First-principles data

We ran r²SCAN+rVV10 on cubic LaSe(100) on cubic InAs(100) and found that its shortest distance across is 3.15 Å and its interface dipole is -1.47 eV.